Computed values

Crystal & Symmetry & Case & Theory & Spacing of the C-C neighbours stretched most by the load at 0% strain in tension [angstrom] & Spacing of the C-C neighbours stretched most by the load at 1% strain in tension [angstrom] & Spacing of the C-C neighbours stretched most by the load at 2.5% strain in tension [angstrom] & Spacing of the C-C neighbours stretched most by the load at 5% strain in tension [angstrom] & Spacing of the C-C neighbours stretched most by the load at 7.5% strain in tension [angstrom] & Spacing of the C-C neighbours stretched most by the load at 10% strain in tension [angstrom] \\
\hline
C & Fd-3m & under a constant hydrostatic tension of 2 GPa, in tension along [100], other stresses relaxed, stress and strain counted from the hydrostatic state & r²SCAN & 1.543 & 1.547 & 1.554 & 1.566 & 1.579 & 1.592 \\